Simulation summary

Task: estimate the PBEsol result for ordered Ga0.25Al0.75Sb0.25As0.75 in P3m1.
Answer: E_f -0.29 eV per atom

Task: estimate the r²SCAN result for KSr2Ca3 in P4/mmm.
Answer: E_f 0.08 eV per atom